- PtBaSb (P-6m2, no. 187): PBEsol electron-phonon resistivity at 300 K 55 μΩ cm
- ZnBe3CuPt (R3m, no. 160): PBEsol electron-phonon resistivity at 300 K 13 μΩ cm
- TiOF2 (C2): r²SCAN ε_∞ 3.67, lowest optical phonon frequency 86 cm⁻¹, frequency of the highest optical mode at the Γ point (LO–TO splitting included) 1020 cm⁻¹, greatest of the three principal refractive indices 2.15, largest principal value of Z*(Ti) 7.45 e
- TlNaO (Pnma, no. 62): r²SCAN average volume per atom 19 A^3/atom
- K2Hf3Se6 (C2/m): r2SCAN+rVV10 width of the transparency window above the lowest plasmon 0.71 eV, spectral width of the hyperbolic region 1.06 eV, CIE 1976 a,b chroma 14, lightness L* 57, color coordinate a* -10, b* component in CIE L*a*b* color space -10
- In2Au2MgLi3 (P-4m2, no. 115): r²SCAN width of the transparency window above the lowest plasmon 0.00 eV, spectral width of the hyperbolic region 0.00 eV, CIE 1976 a,b chroma 48, lightness L* 85, color coordinate a* 10, b* component in CIE L*a*b* color space 46
- Be2B3P7O24 (C222): r2SCAN+rVV10 average volume per atom 14 A^3/atom
- Cu2Si3P5 (Cm, no. 8): r²SCAN total magnetic moment per atom 0.0 Bohr magnetons per atom